one H2 molecule on free-standing monolayer h-BN with a four-atom hole (one N and its three neighbours) whose 6 rim atoms are replaced by O by transition-state theory on r²SCAN+rVV10 (remark: not checked against measurements; rough, by a factor of ten or more; no tunnelling) → base-10 logarithm of the membrane-crossing rate per opening in s⁻¹ from the gas phase at 1 bar and 25 °C 2.2, log10 of the pre-exponential factor in s⁻¹ for permeation per pore from the gas at 1 bar and 25 °C 6.2, base-10 logarithm of the membrane-crossing rate per opening in s⁻¹ from the gas phase at 1 bar and 400 °C 5.3, log10 of the pre-exponential factor in s⁻¹ for permeation per pore from the gas at 1 bar and 400 °C 7.0